Simulation summary

When orthorhombic VPdSi (Pnma) is calculated with HSE03, the DOS near E_F (about ±0.4 eV) is 0.451 states/eV per atom, the degree of spin polarisation around E_F is -10.41 % and the largest single-site spin moment (m_max) is 2.034 μ_B. When triclinic C14H18Br2N2Pd (P-1) (under 6 GPa) is calculated with B1WC, the computed smallest direct gap is 3.865 eV. We ran EV93 on hexagonal Ba2PbBr3I3 (P-62c) and found that its effective mass of electrons is 0.49 m_e. We ran HSE06+D3(BJ) on triclinic C5H4N2O3Se2 (P-1) (same cell size and shape as C5H4N2O3S2) and found that its effective mass of electrons is 2.49 m_e.